Simulation summary

Q: What does r2SCAN+rVV10 give for one Sr atom on free-standing monolayer h-BN with a six-atom hole (one ring) whose 6 rim atoms each carry one H (where it lands, in a periodic sheet of 72 atoms)?
A: The HOMO energy relative to the vacuum level on the atom's side is -3.31 eV and the lowest unoccupied eigenvalue aligned to the electrostatic vacuum potential on the atom's side is -1.92 eV.

Task: estimate the r2SCAN+rVV10 result for one Pd atom on a freestanding ML h-BN membrane with a tetra-vacancy (N site and its three nearest-neighbour sites empty) (where it lands, in a periodic sheet of 68 atoms).
Answer: HOMO energy relative to the vacuum level on the atom's side -5.89 eV and lowest unoccupied eigenvalue aligned to the electrostatic vacuum potential on the atom's side -5.38 eV

Q: What does HSE06+rVV10 on r2SCAN+rVV10 geometries give for single Mo atom on unsupported 1H-phase WS<sub>2</sub> monolayer with a W vacancy and three of the S atoms bonded to it also missing, cut from the upper face (where it lands from above, in a periodic sheet of 77 atoms)?
A: The HOMO energy relative to the vacuum level on the atom's side is -5.81 eV and the lowest unoccupied eigenvalue aligned to the electrostatic vacuum potential on the atom's side is -4.77 eV.

Q: What does HSE06+rVV10 on r2SCAN+rVV10 geometries give for one Cr atom on a free-standing pristine MoTe<sub>2</sub> monolayer with the trigonal prismatic 1H structure (where it lands, in a periodic sheet of 63 atoms)?
A: The HOMO energy relative to the vacuum level on the atom's side is -4.13 eV and the lowest unoccupied eigenvalue aligned to the electrostatic vacuum potential on the atom's side is -3.57 eV.

Task: estimate the r2SCAN+rVV10 result for single cesium adatom on an unsupported perfect monolayer of h-BN (where it lands, in a periodic sheet of 72 atoms).
Answer: HOMO energy relative to the vacuum level on the atom's side -2.33 eV and lowest unoccupied eigenvalue aligned to the electrostatic vacuum potential on the atom's side -1.59 eV

Task: estimate the HSE06+rVV10 on r2SCAN+rVV10 geometries result for single Li atom on freestanding 1T-HfS<sub>2</sub> monolayer with two S vacancies at nearest sites on opposite faces (where it lands, in a periodic sheet of 46 atoms).
Answer: HOMO energy relative to the vacuum level on the atom's side -4.62 eV and lowest unoccupied eigenvalue aligned to the electrostatic vacuum potential on the atom's side -4.34 eV

Q: What does HSE06+rVV10 on r2SCAN+rVV10 geometries give for one Pd atom on a free-standing trigonal-prismatic (1H) MoS<sub>2</sub> monolayer missing one S atom from its upper face (where it lands from above, in a periodic sheet of 80 atoms)?
A: The HOMO energy relative to the vacuum level on the atom's side is -6.30 eV and the lowest unoccupied eigenvalue aligned to the electrostatic vacuum potential on the atom's side is -4.31 eV.

Task: estimate the r2SCAN+rVV10 result for single Mn atom on free-standing ML h-BN with an B-rich 5-7 tilt grain boundary (B-B bonds, misorientation 21.8°) (where it lands from above, in a periodic sheet of 96 atoms) (remark: the cell has a second, opposite boundary).
Answer: HOMO energy relative to the vacuum level on the atom's side -3.77 eV and lowest unoccupied eigenvalue aligned to the electrostatic vacuum potential on the atom's side -2.45 eV

Task: estimate the HSE06+rVV10 on r2SCAN+rVV10 geometries result for lone Re atom on a substrate-free h-BN monolayer having a single vacancy at an B site (where it lands, in a periodic sheet of 71 atoms).
Answer: HOMO energy relative to the vacuum level on the atom's side -4.18 eV and lowest unoccupied eigenvalue aligned to the electrostatic vacuum potential on the atom's side -2.23 eV

Task: estimate the r2SCAN+rVV10 result for single Na atom on a pristine 2D GaS sheet, one monolayer thick and freestanding (where it lands, in a periodic sheet of 64 atoms) (remark: the spin state depends on the k-mesh).
Answer: HOMO energy relative to the vacuum level on the atom's side -2.83 eV and lowest unoccupied eigenvalue aligned to the electrostatic vacuum potential on the atom's side -2.73 eV

Task: estimate the r2SCAN+rVV10 result for single Sb atom on suspended single-layer GaSe with one V_Se in the top face (where it lands from above, in a periodic sheet of 63 atoms).
Answer: HOMO energy relative to the vacuum level on the atom's side -5.88 eV and lowest unoccupied eigenvalue aligned to the electrostatic vacuum potential on the atom's side -5.25 eV

Q: What does HSE06+rVV10 on r2SCAN+rVV10 geometries give for single Al atom on a pristine 2D InSe sheet, one monolayer thick and freestanding (where it lands, in a periodic sheet of 64 atoms) (remark: the spin state depends on the k-mesh)?
A: The HOMO energy relative to the vacuum level on the atom's side is -4.02 eV and the lowest unoccupied eigenvalue aligned to the electrostatic vacuum potential on the atom's side is -3.88 eV.

Task: estimate the HSE06+rVV10 on r2SCAN+rVV10 geometries result for one Mn atom on free-standing pristine monolayer 1H-WS2 (where it lands, in a periodic sheet of 81 atoms).
Answer: HOMO energy relative to the vacuum level on the atom's side -4.03 eV and lowest unoccupied eigenvalue aligned to the electrostatic vacuum potential on the atom's side -3.69 eV

Q: What does HSE06+rVV10 on r2SCAN+rVV10 geometries give for Nb adatom on free-standing 1L 1H-WSe<sub>2</sub> with one V_W point defect (where it lands from above, in a periodic sheet of 80 atoms)?
A: The HOMO energy relative to the vacuum level on the atom's side is -4.96 eV and the lowest unoccupied eigenvalue aligned to the electrostatic vacuum potential on the atom's side is -4.27 eV.

Task: estimate the HSE06+rVV10 on r2SCAN+rVV10 geometries result for Na adatom on free-standing 1L 1H-WS<sub>2</sub> with one V_W point defect (where it lands, in a periodic sheet of 80 atoms).
Answer: HOMO energy relative to the vacuum level on the atom's side -5.02 eV and lowest unoccupied eigenvalue aligned to the electrostatic vacuum potential on the atom's side -4.36 eV

Task: estimate the r2SCAN+rVV10 result for one Ag atom on a free-standing pristine WS<sub>2</sub> monolayer with the trigonal prismatic 1H structure (where it lands, in a periodic sheet of 81 atoms).
Answer: HOMO energy relative to the vacuum level on the atom's side -4.41 eV and lowest unoccupied eigenvalue aligned to the electrostatic vacuum potential on the atom's side -3.93 eV

Task: estimate the HSE06+rVV10 on r2SCAN+rVV10 geometries result for one Cs atom on free-standing monolayer 1H-WSe2 with one W vacancy (where it lands from above, in a periodic sheet of 80 atoms).
Answer: HOMO energy relative to the vacuum level on the atom's side -4.22 eV and lowest unoccupied eigenvalue aligned to the electrostatic vacuum potential on the atom's side -3.53 eV

Q: What does r2SCAN+rVV10 give for one Sn atom on unsupported monolayer 1H-MoS<sub>2</sub> with a 21.8° tilt boundary of pentagon-heptagon pairs, Mo-Mo bonded (where it lands, in a periodic sheet of 120 atoms) (remark: the cell has a second, opposite boundary)?
A: The HOMO energy relative to the vacuum level on the atom's side is -5.31 eV and the lowest unoccupied eigenvalue aligned to the electrostatic vacuum potential on the atom's side is -5.09 eV.

Q: What does r2SCAN+rVV10 give for one Pt atom on unsupported monolayer 1H-MoS<sub>2</sub> with a 21.8° tilt boundary of pentagon-heptagon pairs, Mo-Mo bonded (where it lands, in a periodic sheet of 120 atoms) (remark: the cell has a second, opposite boundary)?
A: The HOMO energy relative to the vacuum level on the atom's side is -5.38 eV and the lowest unoccupied eigenvalue aligned to the electrostatic vacuum potential on the atom's side is -5.26 eV.

Task: estimate the r2SCAN+rVV10 result for single Ni atom on free-standing ML h-BN with an N-rich 5-7 tilt grain boundary (N-N bonds, misorientation 21.8°) (where it lands from above, in a periodic sheet of 96 atoms) (remark: the cell has a second, opposite boundary).
Answer: HOMO energy relative to the vacuum level on the atom's side -4.96 eV and lowest unoccupied eigenvalue aligned to the electrostatic vacuum potential on the atom's side -2.98 eV

Q: What does r2SCAN+rVV10 give for single Nb atom on unsupported 1H-phase MoS<sub>2</sub> monolayer with a Mo vacancy and three of the S atoms bonded to it also missing, cut from the upper face (where it lands from above, in a periodic sheet of 77 atoms)?
A: The HOMO energy relative to the vacuum level on the atom's side is -5.72 eV and the lowest unoccupied eigenvalue aligned to the electrostatic vacuum potential on the atom's side is -5.26 eV.

Q: What does r2SCAN+rVV10 give for one Au atom on free-standing monolayer h-BN with a single B vacancy whose 3 rim atoms are replaced by O (where it lands, in a periodic sheet of 71 atoms)?
A: The HOMO energy relative to the vacuum level on the atom's side is -5.32 eV and the lowest unoccupied eigenvalue aligned to the electrostatic vacuum potential on the atom's side is -3.89 eV.

Task: estimate the HSE06+rVV10 on r2SCAN+rVV10 geometries result for a lone molybdenum (Mo) atom on free-standing monolayer h-BN with a six-atom vacancy (one ring) singly H-terminated at each of 6 rim atoms (where it lands, in a periodic sheet of 72 atoms).
Answer: HOMO energy relative to the vacuum level on the atom's side -4.54 eV and lowest unoccupied eigenvalue aligned to the electrostatic vacuum potential on the atom's side -1.95 eV

Q: What does r2SCAN+rVV10 give for one Ir atom on free-standing pristine monolayer 1H-MoS2 (where it lands, in a periodic sheet of 81 atoms)?
A: The HOMO energy relative to the vacuum level on the atom's side is -5.47 eV and the lowest unoccupied eigenvalue aligned to the electrostatic vacuum potential on the atom's side is -5.13 eV.

Task: estimate the r2SCAN+rVV10 result for Pd adatom on free-standing 1L 1H-WSe<sub>2</sub> with one V_W point defect (where it lands from above, in a periodic sheet of 80 atoms).
Answer: HOMO energy relative to the vacuum level on the atom's side -4.95 eV and lowest unoccupied eigenvalue aligned to the electrostatic vacuum potential on the atom's side -4.37 eV

Task: estimate the r2SCAN+rVV10 result for single Ir atom on a pristine 2D GaS sheet, one monolayer thick and freestanding (where it lands, in a periodic sheet of 64 atoms).
Answer: HOMO energy relative to the vacuum level on the atom's side -5.81 eV and lowest unoccupied eigenvalue aligned to the electrostatic vacuum potential on the atom's side -4.58 eV

Q: What does HSE06+rVV10 on r2SCAN+rVV10 geometries give for one Ir atom on a free-standing trigonal-prismatic (1H) WSe<sub>2</sub> monolayer missing one Se atom from its upper face (where it lands from above, in a periodic sheet of 80 atoms)?
A: The HOMO energy relative to the vacuum level on the atom's side is -5.33 eV and the lowest unoccupied eigenvalue aligned to the electrostatic vacuum potential on the atom's side is -4.29 eV.

Q: What does r2SCAN+rVV10 give for one Cr adatom on freestanding monolayer h-BN with a single V_B, in-plane lattice expanded by 2% biaxially (where it lands, in a periodic sheet of 71 atoms)?
A: The HOMO energy relative to the vacuum level on the atom's side is -5.11 eV and the lowest unoccupied eigenvalue aligned to the electrostatic vacuum potential on the atom's side is -2.37 eV.

Q: What does HSE06+rVV10 on r2SCAN+rVV10 geometries give for one Sc atom on a free-standing trigonal-prismatic (1H) MoSe<sub>2</sub> monolayer missing one Se atom from its upper face (where it lands from above, in a periodic sheet of 80 atoms)?
A: The HOMO energy relative to the vacuum level on the atom's side is -5.20 eV and the lowest unoccupied eigenvalue aligned to the electrostatic vacuum potential on the atom's side is -4.10 eV.

Task: estimate the HSE06+rVV10 on r2SCAN+rVV10 geometries result for Mo adatom on free-standing single-layer 1T-PtSe<sub>2</sub> with a V_Pt monovacancy (where it lands from above, in a periodic sheet of 47 atoms).
Answer: HOMO energy relative to the vacuum level on the atom's side -5.19 eV and lowest unoccupied eigenvalue aligned to the electrostatic vacuum potential on the atom's side -4.44 eV

Q: What does HSE06+rVV10 on r2SCAN+rVV10 geometries give for lone Rh atom on a substrate-free h-BN monolayer having a single vacancy at an B site (where it lands, in a periodic sheet of 71 atoms)?
A: The HOMO energy relative to the vacuum level on the atom's side is -5.86 eV and the lowest unoccupied eigenvalue aligned to the electrostatic vacuum potential on the atom's side is -2.45 eV.

Q: What does r2SCAN+rVV10 give for one V atom on free-standing pristine monolayer 1T-PtS2 (where it lands, in a periodic sheet of 48 atoms)?
A: The HOMO energy relative to the vacuum level on the atom's side is -5.92 eV and the lowest unoccupied eigenvalue aligned to the electrostatic vacuum potential on the atom's side is -5.30 eV.